Simulation summary

We ran DFT-r2SCAN on NbPtAu (Cmcm) and found that its principal EFG component Vzz at the Au site is 5.46 ×10²¹ V/m², its Au-site field-gradient asymmetry parameter is 0.63, its absolute value of eQV_zz/h at the gold nucleus is 72.3 MHz and its position of the highest-frequency peak in the gold NQR spectrum is 38.5 MHz.